Computed values

4H-silicon carbide, Cl on the C site neighboring vanadium on the Si site, 4H polytype, charge +3, spin 1/2, on the quasi-cubic site of C and the quasi-cubic site of Si, about Cs symmetry, nucleus: Si with 4 C at 1.85 to 1.94 Å and 1 V at 2.62 Å, 2.62 Å from the atom with the most spin, mean of 2 alike by PBEsol on HSE06 geometries (remark: the isotropic part lacks core polarization) => isotropic hyperfine constant a(²⁹Si) -31.0 MHz, axial spin-dipolar term b of the ²⁹Si A-tensor (A∥ = a_iso + 2b) -1.05 MHz
diamond cubic silicon [Fd-3m], Se_Si-H_i complex, charge 0, spin 1/2, about C3v symmetry, nucleus: Si with 4 Si at 2.36 Å, 5.86 Å from the atom with the most spin, mean of 6 alike by HSE (remark: the cell is far too small for this state; the isotropic part lacks core polarization) => isotropic hyperfine constant a(²⁹Si) -16.1 MHz, axial spin-dipolar term b of the ²⁹Si A-tensor (A∥ = a_iso + 2b) -0.53 MHz